| formula | case | method | remark | result |
|---|---|---|---|---|
| PtF5* dissociation to PtF4* + F* at the (111) surface of platinum | - | rev-vdW-DF2 | this method puts whole depositions too far uphill | energy of reaction with all species adsorbed separately -0.47 eV |
| Sb2Te3 | Te recoil, Bi2Te3-type, 3 Sb nearest neighbours, 140 atoms, 0 K, lattice fixed at r2SCAN+rVV10, PKA launched about 3° off [0001], 53° away from a bonded neighbour, passing 2.3 Å from the Te atom lying 3.8 Å ahead, one run with an 11.9 eV PKA | RPBE on r²SCAN geometries | not checked against measurements | stored energy of the relaxed damage 1.12 eV |
| shorted metal-ferroelectric-metal structure of Pca2_1 Hf0.5Zr0.5O2(111) with Ru(0001) as top and bottom electrodes | 6 cation planes thick, ordered alloy, hcp Ru strained to fit the film, abrupt single-domain model, polarization counted from cubic fluorite, with Sn in place of all the outermost cations at its top interface | RPBE on r²SCAN+rVV10 geometries | not checked against measurements | interface-averaged electron Schottky barrier in the up-polarized state minus that in the down-polarized state -0.27 eV; [E(P↑) − E(P↓)]/A -0.24 J/m^2 |
| gas-phase protolysis MoHCp(CO)3 + HCOOH → MoH(HCOO)(CO)3 + CpH | - | ωB97X-D3(BJ) (ωB97X-V for some structures) | - | entropy of reaction at 298 K and 1 bar 19.3 J/(mol K); reaction zero-point energy change ΔE_ZPE -5.5 kJ/mol |